First-principles data

Crystal & System & Theory & Remark & E_seg relative to a substitutional site in bulk RuAl (negative if bound) [eV] \\
\hline
Co substituting for Al at the Σ7 (321)[1̄11] symmetric tilt grain boundary in CsCl-type RuAl & Al-site substitution at the loosest site, GB area per solute 1.00 nm² & r2SCAN meta-GGA & not checked against measurements & 0.09 \\